We ran DFT (LDA) on tetragonal CaSr₃S₄ (No. 123) and found that its reciprocal of the direction-averaged inverse hole effective mass is 0.474 m0, its shear modulus (VRH average) is 38.42 GPa, its VRH Young's modulus is 95.03 GPa, its elastic constant C11 is 108.2 GPa and its elastic constant C12 is 52.03 GPa. When hexagonal MgW₄AlC₂ (No. 187) is calculated with r²SCAN+SOC, the ΔEf is 0.11 eV/atom. We ran HISS on LaRuGe (P4/nmm) and found that its volume per atom is 22.1 A^3/atom. We ran PET-OMAD-S (machine-learned potential) on orthorhombic W₂Ru₃Ir₃ (No. 38) and found that its volume per atom is 14.1 A^3/atom. We ran DFT-r2SCAN on tetragonal Cu₂GaBSe₄ (No. 82) and found that its ρ is 5.632 g/cc, its average distance from each atom to its closest neighbor is 2.211 Å, its lattice parameter a is 5.434 Å, its lattice constant c is 10.46 Å and its mean bond length between the Ga site and its 4 nearest neighbours is 2.423 Å. When LiTiNO (P-6m2) is calculated with DFT-PBEsol, the volume per atom is 9.9 A^3/atom. When NaCdIrH6 (F-43m) is calculated with DFT-HSE06, the volume per atom is 9.4 A^3/atom. We ran PET-OMat-S (machine-learned potential) on hexagonal MoO₃ (molybdic anhydride) (No. 173) (-2.4% equibiaxial strain in (101̄0)) and found that its total energy per atom referenced to zero strain is 7.645 meV per atom and its direction-averaged in-plane stress σip (positive for tension) is -4.287 GPa.